Computed values

harmonic transition-state theory on RPBE//rev-vdW-DF2 predicts that the reaction chd* → cyclo[CH2CHCHCHCHCH]* + H* on Mo(110) precovered with 2.3 acac per nm² (1.75 nm² cell, acac: acetylacetonate, chd: 1,3-cyclohexadiene) (remark: the layer has a lower arrangement that the search missed; may be too fast, as any rise to the separated fragments isn't counted; the reactant is unbound in this method, so this means little) has a log10 k_fwd (s⁻¹) at 200 °C of 10.2, a log10 k_fwd (s⁻¹) at 300 °C of 10.7 and a log10 k_fwd (s⁻¹) at 400 °C of 11.0.

harmonic transition-state theory on rev-vdW-DF2 predicts that MoCl5* + SiH3* → MoCl4* + SiH3Cl* on the Mo/Si-terminated tetragonal MoSi2(110) surface (remark: this method missed its lab check on barriers) has a log10 of the forward rate constant in site⁻¹ s⁻¹ at 200 °C and unit coverages of 6.4, a log10 of the forward rate constant in site⁻¹ s⁻¹ at 300 °C and unit coverages of 7.5, a log10 of the forward rate constant in site⁻¹ s⁻¹ at 400 °C and unit coverages of 8.3 and a log10 kb (s⁻¹ per site, unit coverages) at 300 °C of 3.5.

harmonic transition-state theory on r2SCAN+rVV10//rev-vdW-DF2 gives the reaction Al(CH3)(Cp)* → Al(CH3)* + (Cp)* on Al/Rh-terminated RhAl(110) (remark: the same calculation in rev-vdW-DF2 missed its lab check on barriers; an adsorbate's ring lies on the surface, and has nearly left its metal) a log10 k_fwd (s⁻¹) at 200 °C of 9.7, a log10 k_fwd (s⁻¹) at 300 °C of 10.3 and a log10 k_fwd (s⁻¹) at 400 °C of 10.8.

harmonic transition-state theory on optB88-vdW//rev-vdW-DF2 gives the reaction CCHCCCHCHCC* → CHCCCHCHCC* + C* on Rh(100) (remark: the same calculation in rev-vdW-DF2 missed its lab check on barriers; close to its periodic image, so may depend on the cell's size) a log10 k_fwd (s⁻¹) at 200 °C of 0.9, a log10 k_fwd (s⁻¹) at 300 °C of 2.9, a log10 k_fwd (s⁻¹) at 400 °C of 4.4 and a log10 kb (s⁻¹ per site, unit coverages) at 300 °C of -1.5.